{"formula": "InGaZnO4", "sg": "P2/m", "case": "Rh on Ga's site, with its cations ordered, in its lowest form at each charge", "xc": "DD-r²SCAN", "remark": "not checked against measurements", "lowest principal value of the elastic dipole tensor for q = +2, EF = E_VBM (positive = expansive) [eV]": 4.6, "intermediate principal value of the elastic dipole tensor (positive = expansive) for charge state +2, Fermi level at the VBM [eV]": 8.2, "largest principal value of the elastic dipole tensor in charge state +2 with the Fermi level at the VBM (positive for lattice expansion) [eV]": 13.1}
{"formula": "wet-etch step in which aqueous OH⁻ breaks the Ge-Si bond of the SiGe cluster model Ge(SiH3)F2-SiH3", "case": "3 further explicit waters, etchant at 1 mol/L, associative path", "xc": "PBE0-D3(BJ)/SMD//B3LYP-D4", "remark": "this method missed its lab check; the change with temperature is unreliable; ωB97M-V's barriers for Ge and SiGe are far above those from measured etch rates", "log10 of the reaction rate per bond in 1/s from the Eyring equation at 80 °C with 1 M etchant": -3.1}
{"formula": "Σ27 (552)[1-10] symmetric tilt grain boundary in CsCl-type RuAl", "xc": "r²SCAN", "remark": "not checked against measurements", "separation energy [J/m^2]": 3.73}
{"formula": "surface-bound CH3C(CH)CH on (10-11)-oriented hexagonal MoSi2 with silicon termination", "xc": "RPBE//rev-vdW-DF2", "remark": "the same calculation in rev-vdW-DF2 missed its lab check", "ΔEf [CH4(g)/H2(g) reference] [eV]": 4.22}
{"formula": "an isolated pair of neutral Ga and Y atoms", "case": "lowest electronic state found, spin-unrestricted", "xc": "scalar-relativistic r²SCAN", "number of unpaired electrons (nα − nβ) at r = 1.3 Å": 0.00, "number of unpaired electrons (nα − nβ) at r = 1.4 Å": 0.00, "number of unpaired electrons (nα − nβ) at r = 1.5 Å": 0.00, "number of unpaired electrons (nα − nβ) at r = 1.6 Å": 0.00, "number of unpaired electrons (nα − nβ) at r = 1.8 Å": 0.00, "number of unpaired electrons (nα − nβ) at r = 2 Å": 2}
{"formula": "reaction Ir(MeCp)(cod)* → Ir(cyclo[C(CH2)CHCHCHCH])(cod)* + H* on Ir(111) precovered with 0.6 (MeCp) per nm²", "case": "1.61 nm² cell, cod: 1,5-cyclooctadiene", "xc": "r²SCAN+rVV10//rev-vdW-DF2", "remark": "the same calculation in rev-vdW-DF2 missed its lab check on clean surfaces' barriers; any barrier to entering the layer is left out", "ETS relative to the gas-phase reactant [eV]": -0.78}
{"formula": "atomic H adsorbed on Si/Ti-terminated Ti5Si3(0001)", "xc": "RPBE//rev-vdW-DF2", "remark": "the same calculation in rev-vdW-DF2 missed its lab check; its magnetic state may differ from rev-vdW-DF2's; the program warned about an electronic state", "formation energy E_f with respect to gaseous H2 [eV]": -1.17}
{"formula": "ScBr3* on ScSi(010) (Sc/Si termination, cell with c < a < b)", "xc": "r²SCAN+rVV10//rev-vdW-DF2", "remark": "the same calculation in rev-vdW-DF2 missed its lab check on binding energies; the program warned about an electronic state", "Gibbs free energy change on adsorption (harmonic) at 200 °C and 10 Pa [eV]": -2.88, "Gibbs free energy change on adsorption (harmonic) at 300 °C and 10 Pa [eV]": -2.60, "Gibbs free energy change on adsorption (harmonic) at 400 °C and 10 Pa [eV]": -2.33}
{"formula": "otherwise hydrogen-covered 4H-SiC(000-1)", "case": "reaction CH3* → CH2* + H* (decomposition of an adsorbed fragment; the group's H moves to a surface C atom that is two bonds from its site) at two neighbouring top atoms (C-CH3 and bare C), 0.98 nm² cell", "xc": "transition-state theory on rev-vdW-DF2//r²SCAN+rVV10", "remark": "r2SCAN+rVV10 missed its lab check on barriers", "log k (base 10, s⁻¹), 1100 °C": 9.0, "log k (base 10, s⁻¹), 1350 °C": 9.7, "log k (base 10, s⁻¹), 1600 °C": 10.1}
{"formula": "gas-phase negative ion formation via e⁻ + GeH(NH2)3 → Ge(NH2)3 + H⁻", "xc": "CCSD(T)//ωB97X-D3(BJ)", "remark": "not checked against measurements", "Eth (thermochemical, 0 K) [eV]": 2.79}
{"formula": "an O vacancy holding one H in amorphous Ga-Zn oxide (Ga:Zn = 5:1)", "case": "charge 0, with H bonded to Ga at 1.59 Å, Ga at 1.86 Å, and 2.35 Å from the nearest O", "xc": "r²SCAN", "remark": "a learned potential made the glass", "QTAIM charge of H [e]": -0.47}
{"formula": "Ru substituting for one Sc atom at a depth of 2.6 Å in Al/Sc-terminated Al3Sc(111)", "xc": "r²SCAN+rVV10 on rescaled rev-vdW-DF2 geometries", "remark": "the same calculation in rev-vdW-DF2 missed its lab check on pure metals", "substitution energy of Ru for Sc relative to bulk Ru and bulk Sc [eV]": 0.88, "ΔE_seg (this site minus the equivalent site at 4.9 Å depth) [eV]": -0.77}
{"formula": "gallium nitride", "case": "hydrogen–fluorine complex (H_i–F_i), charge +1, spin 1/2, about C1 symmetry, nucleus: Ga with 4 N at 1.90 to 1.94 Å, 1.9 Å from the atom with the most spin", "xc": "HSE06", "remark": "a lower, rearranged state exists", "⁶⁹Ga quadrupolar coupling constant CQ [MHz]": 28.7, "electric field gradient asymmetry parameter": 0.04, "site spin magnetisation (Voronoi-cell integration) [electrons]": -0.003, "atomic s spin population ρs (PAW sphere) [electrons]": -0.005, "p-orbital spin population in the atom's PAW sphere [electrons]": -0.011, "atomic d spin population ρd (PAW sphere) [electrons]": 0.010}
{"formula": "reaction 4 IrAl(s) + IrH(PF3)4(g) → 4 AlF3(s) + 2 Ir2P(s) + IrP2(s) + 1/2 H2(g)", "xc": "optB88-vdW//rev-vdW-DF2", "remark": "this method missed its lab check, putting depositions too far uphill", "reaction energy (electronic) [eV]": -17.66, "Gibbs reaction energy at 200 °C, all gases at 1 bar each [eV]": -16.27, "Gibbs reaction energy at 300 °C, all gases at 1 bar each [eV]": -15.98, "Gibbs reaction energy at 400 °C, all gases at 1 bar each [eV]": -15.69}
{"formula": "gas-phase dissociative electron attachment e⁻ + TiCpMe → TiMe⁻ + Cp", "xc": "B2GP-PLYP-D3(BJ)//ωB97X-D3(BJ)", "remark": "not checked against measurements", "Eth (thermochemical, 0 K) [eV]": 3.75}
{"formula": "the gas-phase reaction GeCl3(OMe) → GeCl3 + OMe", "xc": "a collision-limit estimate on PBE0-D3(BJ)", "remark": "not checked against measurements", "common logarithm of an upper bound on the high-pressure-limit rate constant in s⁻¹ at 200 °C": -17.7, "common logarithm of an upper bound on the high-pressure-limit rate constant in s⁻¹ at 300 °C": -11.3, "common logarithm of an upper bound on the high-pressure-limit rate constant in s⁻¹ at 400 °C": -6.8}